First-principles data

Task: estimate the GFN1-xTB (tight binding) result for TiPt2S2Se4 [P3m1] (at 2 GPa) (remark: doubtful: it relaxed to a cell whose proportions differ from the given one's by over 8%).
Answer: minimum optical phonon frequency ω_min at the Γ point (imaginary modes negative) -45.78 1/cm

Task: estimate the DFT (LDA) result for Cd4HgSe5 [R3m] (at 8 GPa) (remark: doubtful: the gap is so narrow that the bands may be crossed or inverted).
Answer: computed energy band gap 0.1 eV

Q: What does HISS give for inverse Heusler Fe₂CoSi [F4̄3m] (+1.5% biaxial strain in the (001) plane, other dimensions held) (remark: doubtful: the run may have ended in a false, metastable or unconverged electronic or spin state)?
A: The minimum optical phonon frequency ω_min at the Γ point (imaginary modes negative) is -517.4 1/cm.

Q: What does DFT-r2SCAN give for As₂O₃ (arsenious oxide) [P31c] (at 2.5 GPa)?
A: The minimum optical phonon frequency ω_min at the Γ point (imaginary modes negative) is 64.47 1/cm, the average electronic part of the relative permittivity is 4.463, the orientationally averaged refractive index in the long-wavelength limit is 2.112 and the n_e − n_o is 0.260.
In the lab, As2O3 (claudetite, P21/c) at ambient pressure shows a size of the birefringence of 0.14 (greatest minus least index). In the lab, As2O3 (phase not stated) at ambient pressure shows a refractive index of 1.755 (at 589 nm, 3-coordinate polymorph).

Task: estimate the DFT-PBEsol result for TiS (titanium monosulphide) [P6̄m2] (+2.25% shear strain between [1-100] and [0001]).
Answer: near-Fermi-level density of states (DOS, window half-width ≈ 0.2 eV) 0.190 states/eV per atom, mean carrier speed at the Fermi energy 2.211 10⁵ m/s, strain energy 3.621 meV per atom and shearing stress (τ) 3.599 GPa

Q: What does DFT-PBEsol give for NbFe₂In [Fm3̄m] (+1% biaxial strain in the (110) plane)?
A: The minimum optical phonon frequency ω_min at the Γ point (imaginary modes negative) is 181.4 1/cm.

Task: estimate the PBEsol+DMFT result for TaTiC [P31m].
Answer: maximum long-time d-shell magnetic moment in the paramagnetic phase 0.112 μ_B, maximum equal-time d-shell moment 1.562 μ_B and quasiparticle mass renormalization 1.092

Q: What does PET-MAD-S 1.6 (machine-learned potential) give for HfRh2Zn [P4/mmm]?
A: The atomic volume is 15 Å³ per atom.